Computed values

Rb substituting for Ba in Ba2Nb5O9 (space group P4/mmm) (1 in 4) was studied in PET-MAD-S 1.6 (machine-learned potential), where its substitution energy equals 1.87 eV.

Within PBEsol, a Cl(P) center in wurtzite gallium phosphide (1 of 18 replaced) is found to have a substitution energy of 1.80 eV.

Within r²SCAN, a Sb(S) center (site 1 of 2) in YCuS2 (space group P212121) (1 of 16 replaced) is found to have a substitution energy of 3.56 eV.

Within HSE06, Ru substituting for Cd in CdAs2 (space group I4122) (1 in 8) (remark: doubtful: it includes the strain energy of another functional's geometry) is found to have a substitution energy of 1.81 eV.

Within PBEsol, a Si(As) center in YFe4As2 (space group P42/mnm) (1 of 8 replaced) is found to have a substitution energy of -0.23 eV.

Cd substituting for Al (site 2 of 2) in In3Al2As2Sb3 (space group Cm) (1 in 6) was studied in PBEsol, where its substitution energy equals 0.19 eV.

Within PBEsol, a Zn(Cu) center in SrLaCuTe3 (space group Cmcm) (1 of 6 replaced) is found to have a substitution energy of 0.29 eV.

An Ag(Sn) center in Ti2Sn (space group P63/mmc) (1 of 12 replaced) was studied in PET-OMat-S (machine-learned potential), where its substitution energy equals 1.32 eV.

A Br(F) center (6-fold site) in Rb2PdF5 (space group P4/mmm) (1 of 20 replaced) was studied in LAK (remark: doubtful: it includes the strain energy of another functional's geometry), where its substitution energy equals 2.81 eV.

A N(O) center (next to 2 Ge) in melilite-type Ba2CuGe2O7 (1 of 28 replaced) was studied in r2SCAN+rVV10, where its substitution energy equals 4.79 eV.

Within PBEsol, Co substituting for Rh (12-fold site) in LaSc2Rh9 (space group C2/m) (1 in 27) is found to have a substitution energy of 0.40 eV.

Within SevenNet-l3i5 (machine-learned potential), an Au(Mg) center (site 5 of 5) in Mg5In (space group C2) (1 of 50 replaced) is found to have a substitution energy of -0.99 eV.

O substituting for F (next to 6 F and 3 La) in LaF3 (space group P-3c1) (1 in 54) was studied in PBEsol, where its substitution energy equals 4.17 eV.

Sb substituting for Fe in FeAl6 (space group Cmcm) (1 in 4) was studied in r2SCAN-L (remark: doubtful: it includes the strain energy of another functional's geometry), where its substitution energy equals 4.23 eV.

Within MACE-MPA-0 (machine-learned potential), an In(Pb) center (site 1 of 2) in red lead (space group Pbam) (1 of 12 replaced) (remark: doubtful: it relaxed to a cell whose proportions differ from the given one's by over 8%) is found to have a substitution energy of -1.21 eV.

Within PET-OMAD-S (machine-learned potential), a Lu(Y) center in Y3Rh2NiIn3 (space group P31m) (1 of 9 replaced) is found to have a substitution energy of 0.17 eV.

A Sb(Se) center (site 3 of 4) in ordered Sn0.5Ge0.5Se2 (space group P1) (1 of 24 replaced) was studied in PBEsol (remark: doubtful), where its substitution energy equals 0.83 eV.

A Ga(Ge) center (site 2 of 2) in HfGe3O8 (space group C2/m) (1 of 9 replaced) was studied in HSE06 (remark: doubtful: it includes the strain energy of another functional's geometry), where its substitution energy equals 1.99 eV.

Within r2SCAN+rVV10, a Cd(Ru) center in B2 ruthenium aluminide (space group Pm-3m) (1 of 16 replaced) is found to have a substitution energy of 0.92 eV.

A Na(Ti) center in Ti2Rh (space group I4/mmm) (1 of 18 replaced) was studied in PBEsol, where its substitution energy equals 3.45 eV.

A Ti(Ga) center (site 1 of 2) in MnGa2S3Te (space group P1) (1 of 10 replaced) was studied in r2SCAN+rVV10 (remark: doubtful: it includes the strain energy of another functional's geometry), where its substitution energy equals -0.82 eV.

Within HSE06, a Ta(Ca) center in monocalcium aluminate (space group P21/m) (1 of 4 replaced) is found to have a substitution energy of 6.93 eV.

Within r²SCAN, Pb substituting for In in MgLaZn2In (space group I-4m2) (1 in 5) is found to have a substitution energy of 0.09 eV.

A Cd(In) center (site 1 of 3) in YSc2In3N6 (space group Pmm2) (1 of 6 replaced) was studied in MACE-MPA-0 (machine-learned potential), where its substitution energy equals 0.92 eV.